crystal; symmetry; system; functional; remark; top zone-centre optical mode [cm^-1]
Ga2IClBr4; P1; -; r2SCAN+D3(BJ); without LO-TO splitting; 263
CaAg2TiS4; I-4; -; MACE-MPA-0 (machine-learned potential); without LO-TO splitting; 381
Cu2NiO4Si; P2/m, no. 10; -; DFT-PBEsol; without LO-TO splitting; 770
AlAs2Ga3P2; Pmm2, no. 25; under an applied pressure of 1 GPa; DFT-PBEsol; without LO-TO splitting; 425
CdO6SeZr; P312, no. 149; -; MACE-MPA-0 (machine-learned potential); without LO-TO splitting; 629
AgCdSc2; P4/mmm, no. 123; with the lattice vectors of CdY2Ag; PET-OMat-S (machine-learned potential); without LO-TO splitting; 151
AgAlSe4Zn2; I-42m, no. 121; -; DFT-PBEsol; without LO-TO splitting; 355
Cd2Hg2SeS3; C2; -; PET-MAD-S 1.6 (machine-learned potential); without LO-TO splitting; 271